regular As-As bond with added H near the interface of Al2O3 on As-terminated In0.5Ga0.5As(001), 1.2 Å deep in In₀.₅Ga₀.₅As, interface 1, top As-terminated In₀.₅Ga₀.₅As(001)/Al₂O₃ interface; HSE06 (remark: one site in one model; includes a wider rearrangement of the stack; not checked against measurements); binding energy (positive if bound) relative to interstitial H 9.1 Å into the In0.5Ga0.5As (Fermi level at the VBM of In0.5Ga0.5As) 1.23 eV; binding energy (positive if bound) relative to interstitial H 9.1 Å into the In0.5Ga0.5As (Fermi level at mid-gap of In0.5Ga0.5As) 1.23 eV; binding energy (positive if bound) relative to interstitial H 9.1 Å into the In0.5Ga0.5As (Fermi level at the CBM of In0.5Ga0.5As) 1.23 eV